First-principles data

With DFT-HSE06, we obtain for oxygen vacancy near the Si₄O₅N₂/Si(001) interface (2.8 Å from interface 1 in a-Si₄O₅N₂, coordinated by 2 Si) (remark: one site in one model; one charge is only metastable; includes a wider rearrangement of the stack; not converged with the cell's size; this method missed its lab check; includes rebonding) a mass-weighted atomic displacement on charge capture or emission, ΔQ (+2/0) of 13.2 amu^½ Å. Calculations on the product complex of the gas-phase ligand exchange RuCl2(CO)3 + BH3 → RuHCl(CO)3 + BH2Cl (singlet) with r2SCAN-D4//ωB97X-D3(BJ) (remark: not checked against measurements) yield a ΔH(298 K) relative to separated reactants of -165.6 kJ mol⁻¹. With DFT-HSE06, we obtain for bismuth substituting for gallium in monoclinic gallia (most stable configuration of each charge state) (remark: not checked against measurements) a relaxation volume of the defect with charge 0 of 17.1 Å3, a dE_f/dε for biaxial strain in the (001) plane, tension positive, q = 0 of -301 meV/% and a strain derivative of the defect formation energy under uniaxial tension along [100], charge state 0 of -61 meV/%. Calculations on an O atom (bonded to 2 Ga and 1 Zn; 3.67 Å from the defect) at interstitial H (charge +1; as a hydroxyl; nearest metals Zn at 2.4 Å, Zn at 2.5 Å, Ga at 2.6 Å, In at 2.7 Å and In at 2.8 Å) in amorphous In-Ga-Zn oxide (In:Ga:Zn = 4:2:3) with DFT-r2SCAN (remark: such values missed their lab check; a learned potential made the glass) yield a C_Q(¹⁷O) of 3.41 MHz and an electric-field-gradient (EFG) asymmetry η of 0.38.